Calculated properties

an optimally tuned hybrid with spin-orbit coupling run on lorandite (TlAsS₂), on the r2SCAN+rVV10 structure finished: calculated Eg^dir = 2.45 eV [measured: band gap = 1.8 eV (lorandite)]